Co-doped Cu Σ5 (310)[001] symmetric tilt grain boundary (fcc), solute concentration at the boundary of 1 atom/0.81 nm² / RPBE (remark: the same calculation in r2SCAN missed its lab check) / ΔE_seg for the most stable segregation site, bulk Cu substitutional reference (negative = attractive) 0.07 eV